- Nb4Ga2BC (P312, trigonal): MS0 (remark: doubtful: it includes the strain energy of another functional's geometry) E − E(P-31m ordering) 0.139 meV/atom
- CsMnFeO6 (P312, trigonal): PET-OMat-S (machine-learned potential) E − E(P-31m ordering) 14.20 meV/atom